Computed values

formula  system  functional  remark  EA [eV]
ScGe2SbSe5  2D sheet, in-plane strain: -1.5%, biaxial  DFT-HSE06  doubtful  3.82
SnGeBi4Te8  sheet, +3.6% biaxial strain in its plane  DFT-PBEsol  -  4.81
Ga3TeS2  2D sheet, uniaxial strain of +3% in the sheet plane, transverse to the shortest primitive vector, no Poisson relaxation  DFT-PBE  -  4.21
LiGaBr4  2D sheet  DFT-PBE  -  4.90
WMoSe3Te  2D sheet  DFT-HSE06  doubtful  3.84
SnPtS3Se  2D sheet, +6% uniaxial strain along the shortest lattice vector, other dimensions fixed  DFT-PBEsol  doubtful  5.13
ordered GaSe0.5S0.5  2D sheet  SCAN  doubtful  3.78
Sb2SeTe2  2D sheet, in-plane strain: -0.8%, biaxial  DFT (LDA)  doubtful  4.19
WSSe  sheet  HSE06@PBE  doubtful  2.87
HfZrSe4  sheet, +3% uniaxial strain along a shortest lattice vector  DFT-PBEsol  -  5.14
ZnIn2S4  2D sheet  HSE06+D3(BJ)  doubtful  4.08
WAsBr  2D sheet, in-plane strain: +2%, biaxial  rev-vdW-DF2  doubtful  4.98
PtS2  sheet  DFT-PBEsol  -  4.60
SnBiSbTe4  sheet, +2% uniaxial strain in its plane, at right angles to a shortest lattice vector  DFT-PBE  -  4.48
SnO2  sheet, -1% uniaxial strain in its plane, at right angles to a shortest lattice vector  rSCAN  -  5.42
InGaSe2  sheet  HSE06@PBE  doubtful  4.20